{"formula": "CCC* → C2* + C* on Ru(10-11)", "xc": "rev-vdW-DF2", "breaking C–C bond length in the transition state [angstrom]": 2.01, "abs(ν_imag) at the TS, rigid slab [cm⁻¹]": 311, "transition-state net Bader charge of the adsorbate [e]": -1.39, "ΔZPE‡ (forward) [eV]": -0.06}